First-principles data

| crystal | case | functional | remark | log10 of the rate constant of the reaction from the adsorbed state in s⁻¹ (250 °C) |
|---|---|---|---|---|
| a-Si$_3$N$_4$ with 4.3 NH$_2$/nm² and 4.3 NH/nm² | reaction [C2H3O2]* + Ru(dmpd)2 → dmpd* + [C2H3O2]Ru(dmpd) (Ru(dmpd)2 = bis(2,4-dimethylpentadienyl)ruthenium) at a full inhibitor layer of acetic acid (bound by AcOH + NH2* → C2H3O2* + NH3; 4.3 per nm²), at a gas pressure of 10 Pa, in a 1.16 nm² simulation cell | transition-state theory on rev-vdW-DF2//r2SCAN+rVV10 | not checked against measurements; from a constrained structure, not a true saddle; its edge-sharing tetrahedra may be unusually reactive; one patch of a glass that a learned potential made; the slab has a lower form; with estimated vibrations | -40.5 |